First-principles data

Calculations on a (11-20)-oriented rhombohedral BaCuZn2 surface (space group #160) (8.6 Å film) with r2SCAN yield a density of electronic states g(E) within roughly 0.2 eV on either side of the Fermi level of 0.670 states/eV per atom.
Calculations on a thin (100)-oriented layer of SrScP (about 10 Å thick (on the ordered crystal's own axes), with Zr for the outermost Sc) with HSE06 yield a density of electronic states g(E) within roughly 0.2 eV on either side of the Fermi level of 0.609 states/eV per atom.
Calculations on tetragonal LaScAl2 (space group #123) with r2SCAN+SOC yield a density of electronic states g(E) within roughly 0.2 eV on either side of the Fermi level of 0.509 states/eV per atom and a ⟨vF⟩ of 4.416 10⁵ m/s.
With PBEsol, we obtain for the (10-11) surface of hcp Ni (space group P63/mmc) (9.4 Å film) a density of electronic states g(E) within roughly 0.2 eV on either side of the Fermi level of 1.992 states/eV per atom, a spin polarization near the Fermi level of -83.32 % and a largest local magnetic moment (spin contribution) of 0.703 Bohr magnetons.
Calculations on a (010)-oriented orthorhombic CaMg5Ag2 surface (space group #71) (8.7 Å film) with HSE06 (remark: doubtful) yield a density of electronic states g(E) within roughly 0.2 eV on either side of the Fermi level of 0.525 states/eV per atom.
With HSE06, we obtain for a (0001)-oriented rhombohedral Mg4Pt2Ag surface (space group #166) (14.2 Å film) a density of electronic states g(E) within roughly 0.2 eV on either side of the Fermi level of 0.304 states/eV per atom.
With r2SCAN, we obtain for PdAu4Al (space group Amm2) a density of electronic states g(E) within roughly 0.2 eV on either side of the Fermi level of 0.328 states/eV per atom.
Calculations on a (11-20)-oriented trigonal V2Ru surface (space group #164) (10.3 Å film) with r2SCAN+D3(BJ) yield a density of electronic states g(E) within roughly 0.2 eV on either side of the Fermi level of 0.999 states/eV per atom.
With BEEF-vdW, we obtain for orthorhombic TaWN2 (space group #36) a density of electronic states g(E) within roughly 0.2 eV on either side of the Fermi level of 0.438 states/eV per atom.
With LDA, we obtain for the (0001) surface of Ta2Nb5 (space group R-3m) (19.9 Å film) a density of electronic states g(E) within roughly 0.2 eV on either side of the Fermi level of 1.315 states/eV per atom.
Calculations on a thin (110)-oriented layer of FePd2Zn (about 8 Å thick, with In for the outermost Zn) with TM (remark: doubtful) yield a density of electronic states g(E) within roughly 0.2 eV on either side of the Fermi level of 0.575 states/eV per atom and a spin polarization near the Fermi level of -52.11 %.
Calculations on trigonal Nb2CuCS2 (space group #156) with LDA yield a density of electronic states g(E) within roughly 0.2 eV on either side of the Fermi level of 0.278 states/eV per atom.
With MS0, we obtain for a (100)-oriented tetragonal ZrNb2N surface (space group #129) (4.9 Å film) a density of electronic states g(E) within roughly 0.2 eV on either side of the Fermi level of 0.707 states/eV per atom.
Calculations on a (100)-oriented orthorhombic WTiSi2 surface (space group #31) (4.0 Å film) with LDA yield a density of electronic states g(E) within roughly 0.2 eV on either side of the Fermi level of 0.901 states/eV per atom.
With LDA, we obtain for tetragonal ScTi2Ga4 (space group #139) a density of electronic states g(E) within roughly 0.2 eV on either side of the Fermi level of 0.803 states/eV per atom.
With r2SCAN, we obtain for a (100)-oriented tetragonal TiPdAu surface (space group #107) (8.3 Å film) a density of electronic states g(E) within roughly 0.2 eV on either side of the Fermi level of 0.981 states/eV per atom.
With HSEsol, we obtain for the (100) surface of ZrAg2 (space group I4/mmm) (5.3 Å film) (remark: doubtful) a density of electronic states g(E) within roughly 0.2 eV on either side of the Fermi level of 0.469 states/eV per atom.
Calculations on a thin (001)-oriented layer of Mn3P (about 9 Å thick, with V for the outermost Mn) with r2SCAN (remark: doubtful) yield a density of electronic states g(E) within roughly 0.2 eV on either side of the Fermi level of 0.656 states/eV per atom, a spin polarization near the Fermi level of -2.13 % and a largest local magnetic moment (spin contribution) of 3.263 Bohr magnetons.
Calculations on a (110)-oriented tetragonal ZrTi2V2N5 surface (space group #139) (4.2 Å film) with HSE06 yield a density of electronic states g(E) within roughly 0.2 eV on either side of the Fermi level of 0.329 states/eV per atom.
With HSE06, we obtain for a (110) film of SrCa4Mg (about 8 Å thick (on the ordered crystal's own axes), with Cd for the outermost Ca) a density of electronic states g(E) within roughly 0.2 eV on either side of the Fermi level of 0.701 states/eV per atom.
With GAM, we obtain for the (10-10) surface of Pd5Ni (space group R32) (4.0 Å film) a density of electronic states g(E) within roughly 0.2 eV on either side of the Fermi level of 1.676 states/eV per atom, a spin polarization near the Fermi level of -68.78 % and a largest local magnetic moment (spin contribution) of 1.068 Bohr magnetons.
With r2SCAN+rVV10, we obtain for TiWCr2N2 (space group P4mm) a density of electronic states g(E) within roughly 0.2 eV on either side of the Fermi level of 0.409 states/eV per atom.
With HSE06, we obtain for the (100) surface of Zr2ZnAl (space group I4/mmm) (4.3 Å film) a density of electronic states g(E) within roughly 0.2 eV on either side of the Fermi level of 1.358 states/eV per atom.
Calculations on the (100) surface of Hf2TaSi2 (space group P4/mbm) (16.9 Å film) with HSE06 yield a density of electronic states g(E) within roughly 0.2 eV on either side of the Fermi level of 0.427 states/eV per atom.